1. 2H-AlN, Ge-vacancy pair (GeAl–VAl), charge -1, spin 1/2, about Cs symmetry, nucleus: Al with 4 N at 1.87 to 1.91 Å, 1.87 Å from the atom with the most spin: HSE06 hybrid DFT (remark: the isotropic part lacks core polarization) ²⁷Al isotropic hyperfine coupling constant -28.8 MHz, ²⁷Al dipolar hyperfine coupling b (A_∥ = a_iso + 2b) 1.02 MHz